Compound	Space group	Case	Theory	Remark	Result
Fe-Co-Pd-Ni compound Fe3CoPd2Ni6	P4mm	+0.5% biaxial strain in the (110) plane	HSE06	-	net magnetic moment 1.45 μB per atom
BaZn2Si	R3m	-	PET-OMat-S (machine-learned potential)	-	formation energy -0.18 eV per atom
cesium thallium chloride Cs2TlCl5	I4mm	+1.5% uniaxial strain along [110], other dimensions held	r²SCAN0	-	theoretical smallest direct gap 4.644 eV; energy relative to the unstrained cell 0.159 meV/atom; uniaxial stress, positive in tension 0.225 GPa
CrCo2Ge	P4/mmm	-0.8% biaxial strain in the (110) plane	PET-OMat-S (machine-learned potential)	-	volume 11.8 Å³ per atom
Ti5Ag3Ga2	P3m1	-	rev-vdW-DF2	-	density of states within about 0.2 eV of the Fermi level 0.840 states/eV per atom; spin polarisation near the Fermi level -10.17 %; largest spin moment on one atom 0.307 μB
barium aluminum zirconium oxide BaAl2ZrO6	P2_1/c	+2.4% biaxial strain in the (001) plane	MACE-MPA-0 (machine-learned potential)	-	volume 14.6 Å³ per atom
SnHg3S4	I-42m	-	PBEsol	-	energy relative to the I-42m order 0.000 meV/atom
orthorhombic MoF6	-	+1.5% uniaxial strain along [001], other dimensions held	r²SCAN+D3(BJ)	-	theoretical band gap 4.43 eV
Pt-Co-Ni compound PtCoNi	P3m1	-	r2SCAN	without LO-TO splitting	highest zone-center phonon frequency 297 cm⁻¹
scandium bismuth sulfide Sc2BiS	R-3m	-	HSE06	-	density of states within about 0.2 eV of the Fermi level 0.403 states/eV per atom; mean Fermi velocity 5.520 10⁵ m/s
tantalum nitride TaN	P6_3/mmc	on the lattice of HfN	PBEsol	-	density of states within about 0.2 eV of the Fermi level 0.263 states/eV per atom
Sr2SeTe	P4/nmm	-	PBEsol	-	mean electron effective mass 0.20 electron masses